Task: estimate the MACE-MPA-0 (machine-learned potential) result for ordered In<sub>0.5</sub>Al<sub>1.5</sub>O<sub>3</sub> (space group #8).
Answer: bulk modulus 158 GPa

Q: What does MACE-MPA-0 (machine-learned potential) give for KBa<sub>2</sub>Ta<sub>3</sub>O<sub>9</sub> (space group #164)?
A: The bulk modulus is 167 GPa.